Simulation summary

low-density amorphous structure of InGaZnO4 at 5.53 grams per cubic centimetre, O vacancy (charge +1; the missing O was bonded to 1 In and 2 Ga; nearest metals Ga at 1.7 Å, In at 2.2 Å, Ga at 2.5 Å, Zn at 3.0 Å and Ga at 3.5 Å) | HSE06 on r2SCAN geometries (remark: not checked against measurements; a learned potential made the glass; it may ionize in a larger cell; this form is never the stable one in HSE06) | second-moment width √M2 of the full In, Ga and H ESR hyperfine envelope 103.5 mT | overall ESR hyperfine broadening from In, Ga and H nuclei (standard deviation σ, single dominant nucleus excluded) 72.4 mT | participation ratio (PR) of the spin density as a fraction of a roughly 170-atom cell 0.037